At the PBE level, a (100) slab of Pt<sub>2</sub>GeSi (space group Pmn2<sub>1</sub>) (5.5 Å thin film) shows a density of electronic states g(E) within roughly 0.2 eV on either side of the Fermi level of 0.440 states/eV per atom.
According to r2SCAN, a (001) slab of alpha-magnesium dihydride (space group P4<sub>2</sub>/mnm) (13.5 Å thin film) has a slab thickness between the outermost nuclei of 12.20 Å and a shortest interatomic distance d<sub>min</sub> of 1.825 Å.
At the PBE level, a (010)-oriented slab of MnCoP<sub>2</sub> (ca. 10 Å thick, in the ordered crystal's own setting, outermost P sites occupied by Sb) shows an electron work function of 4.42 eV.
According to rigid-ion Morse (force field), a (100) slab of ZrSiO<sub>4</sub> (zirconium(IV) silicate) (space group I-4m2) (5.6 Å thin film) has a γ<sub>surf</sub> of 1.71 J/m².